We ran DFT (r2SCAN) on CsSbP2 [Fd-3m] and found that its electronic density of states near the Fermi level (within about 0.2 eV) is 0.916 states/eV per atom.
We ran DFT-PBE on Sr2HfNbO6 [P4/mmm] and found that its electronic density of states near the Fermi level (within about 0.2 eV) is 0.217 states/eV per atom.
We ran DFT-PBE on NbWMoSi6 [Fmm2] ((001) in-plane biaxial strain of -2.4%) and found that its electronic density of states near the Fermi level (within about 0.2 eV) is 0.276 states/eV per atom, its strain-induced change in total energy is 28.75 meV/atom and its average in-plane normal stress (+ tensile, − compressive) is -14.31 GPa.
We ran DFT-PBEsol on Zr2GeO3 [P-6m2] and found that its electronic density of states near the Fermi level (within about 0.2 eV) is 0.515 states/eV per atom.
We ran DFT-PBEsol on TiMoC [P3m1] and found that its electronic density of states near the Fermi level (within about 0.2 eV) is 0.622 states/eV per atom and its mean Fermi speed is 2.103 10⁵ m/s.
When HgPSe2 [R-3m] (at 1.5 gigapascals) is calculated with DFT (r2SCAN), the electronic density of states near the Fermi level (within about 0.2 eV) is 0.450 states/eV per atom and the mean Fermi speed is 7.250 10⁵ m/s.
We ran DFT-PBE on SnSiGe2 [R3m] (remark: doubtful) and found that its electronic density of states near the Fermi level (within about 0.2 eV) is 0.046 states/eV per atom.
We ran DFT-PBEsol on hexagonal close-packed V and found that its electronic density of states near the Fermi level (within about 0.2 eV) is 1.722 states/eV per atom and its mean Fermi speed is 3.279 10⁵ m/s.
When Y3PbC [Pm-3m] is calculated with revPBE, the electronic density of states near the Fermi level (within about 0.2 eV) is 0.484 states/eV per atom.
When rock-salt YSe [Fm-3m] (at 4 gigapascals) is calculated with DFT-PBEsol, the electronic density of states near the Fermi level (within about 0.2 eV) is 0.468 states/eV per atom and the mean Fermi speed is 8.894 10⁵ m/s.
When NbWO4 [I-4m2] (under uniaxial strain of +1.5% in the [100] direction) is calculated with DFT-PBE, the electronic density of states near the Fermi level (within about 0.2 eV) is 0.229 states/eV per atom.
When PtPdCo2 [C2/m] is calculated with WC, the electronic density of states near the Fermi level (within about 0.2 eV) is 1.052 states/eV per atom, the mean Fermi speed is 3.249 10⁵ m/s, the spin polarization around the Fermi energy is -68.83 % and the maximum site-projected spin moment is 1.953 Bohr magnetons.
When CaMnBi2 [I-4m2] (under uniaxial strain of +1.5% in the [100] direction) is calculated with DFT-PBE (remark: doubtful), the electronic density of states near the Fermi level (within about 0.2 eV) is 0.230 states/eV per atom.
When TiMo6 [Fmmm] ((010) biaxial strain, ε∥ = -2.4%, ε⊥ = 0) is calculated with DFT (LDA), the electronic density of states near the Fermi level (within about 0.2 eV) is 0.663 states/eV per atom.
We ran DFT-PBE on PtNiAgCu5 [Pmm2] (under uniaxial strain of -0.75% in the [001] direction) and found that its electronic density of states near the Fermi level (within about 0.2 eV) is 0.488 states/eV per atom, its strain-induced change in total energy is 0.223 meV/atom and its σ (uniaxial, tension positive) is -0.555 GPa.
When Te [Pm-3m] (+1.12% [100]/[001] shear strain) is calculated with DFT (r2SCAN), the electronic density of states near the Fermi level (within about 0.2 eV) is 0.544 states/eV per atom, the mean Fermi speed is 16.11 10⁵ m/s, the strain-induced change in total energy is 0.029 meV/atom and the tangential stress is 0.037 GPa.
We ran optB86b-vdW on FeBrCl [P4/nmm] (remark: doubtful: the result may have an error that comes from the set-up or the analysis) and found that its electronic density of states near the Fermi level (within about 0.2 eV) is 1.799 states/eV per atom and its spin polarization around the Fermi energy is -97.97 %.
We ran DFT-PBEsol on MgMnSb2 [P4/nmm] and found that its electronic density of states near the Fermi level (within about 0.2 eV) is 0.541 states/eV per atom and its maximum site-projected spin moment is 3.136 Bohr magnetons.
When BiVS4 [P-6m2] is calculated with DFT-PBE, the electronic density of states near the Fermi level (within about 0.2 eV) is 0.685 states/eV per atom, the spin polarization around the Fermi energy is -21.88 % and the maximum site-projected spin moment is 0.690 Bohr magnetons.
When MoSiC2 [P63mc] (+2% biaxial strain in the (0001) plane) is calculated with DFT (r2SCAN) (remark: doubtful), the electronic density of states near the Fermi level (within about 0.2 eV) is 0.307 states/eV per atom.
We ran WC on W3GeSi5 [Fmm2] (under uniaxial strain of -2% in the [001] direction) (remark: doubtful) and found that its electronic density of states near the Fermi level (within about 0.2 eV) is 0.084 states/eV per atom.
When W5Ni [Cmmm] (at 7.5 GPa) is calculated with LDA (VWN), the electronic density of states near the Fermi level (within about 0.2 eV) is 0.801 states/eV per atom.
When Zr3CN2 [Immm] (under uniaxial strain of -1% in the [001] direction) is calculated with DFT-PBE, the electronic density of states near the Fermi level (within about 0.2 eV) is 0.283 states/eV per atom, the strain-induced change in total energy is 1.466 meV/atom and the σ (uniaxial, tension positive) is -3.913 GPa.
When CoPt [R-3m] is calculated with DFT (LDA), the electronic density of states near the Fermi level (within about 0.2 eV) is 1.081 states/eV per atom, the mean Fermi speed is 3.935 10⁵ m/s, the spin polarization around the Fermi energy is -58.16 % and the maximum site-projected spin moment is 1.746 Bohr magnetons. Experiment gives CoPt (CuAuI type, P4/mmm) an ordered moment of 1.6 μB (for Co, ordered).
We ran r2SCAN+rVV10 on Pb2HfNbO6 [P4/mmm] and found that its electronic density of states near the Fermi level (within about 0.2 eV) is 0.387 states/eV per atom.
When Zr3ZnN [Cmcm] is calculated with DFT-PBE, the electronic density of states near the Fermi level (within about 0.2 eV) is 0.670 states/eV per atom.
When TiRu [Pm-3m] (fixed ZrRu cell) is calculated with DFT-PBE, the electronic density of states near the Fermi level (within about 0.2 eV) is 0.293 states/eV per atom.
When rock-salt SnSb [Fm-3m] is calculated with optB86b-vdW (remark: doubtful: the k-mesh, or the interpolation on it, may be too coarse), the electronic density of states near the Fermi level (within about 0.2 eV) is 0.478 states/eV per atom and the mean Fermi speed is 13.01 10⁵ m/s.
We ran DFT (LDA) on PbCr2GeO6 [P4mm] and found that its electronic density of states near the Fermi level (within about 0.2 eV) is 0.405 states/eV per atom, its spin polarization around the Fermi energy is 99.81 % and its maximum site-projected spin moment is 2.033 Bohr magnetons.
We ran r2SCAN+rVV10 on HfZrTiN3 [Imm2] (under uniaxial strain of +1.6% in the [100] direction) and found that its electronic density of states near the Fermi level (within about 0.2 eV) is 0.385 states/eV per atom.
When ordered Hf1.5Zr1.5C2 [P3m1] is calculated with r2SCAN+rVV10, the electronic density of states near the Fermi level (within about 0.2 eV) is 0.228 states/eV per atom.
When Pt3TeSe5 [P3m1] is calculated with DFT (LDA), the electronic density of states near the Fermi level (within about 0.2 eV) is 0.300 states/eV per atom.